First-principles data

[rVV10] SiS2-type BeCl₂, +3.6% (001) biaxial strain: electron band mass = 0.43 m_e